DFT results

formula & symmetry & method & remark & alloy formation enthalpy from the P6/mmm parent compounds YbPt$_{5}$ and YbPd$_{5}$ [meV per atom] \\
\hline
YbPd$_{3}$Pt$_{2}$ & Cmmm & SevenNet-0 (machine-learned potential) & doubtful: the cell and its end members may not have kept one structure & -16.46 \\